formula, symmetry, system, method, remark, E_vac − E_CBM [eV]
Cu₂SiO₃(110) surface, Cmc2₁, slab thickness = 14.0 Å, LAK, -, 4.6
InSiTe₃, -, "neutral Te vacancy in a sheet, 30 atoms per supercell", LDA, doubtful, 4.6
Sr2Sc2O5, C2/m, "(110) surface, 7.7 Å film", SCAN, -, 0.8
Ge₈Se₃STe₄, -, freestanding sheet, HSE12, doubtful, 3.3